First-principles data

Formula; Theory; Remark; std. dev. over sites of the occupied H KS level, charge -1 [eV]
hydrogen interstitial (H_i) in a-In-Ga-Zn-O with In:Ga:Zn = 1:1:2; HISS; "a learned potential made the glass; leaves out levels buried in the valence band"; 0.26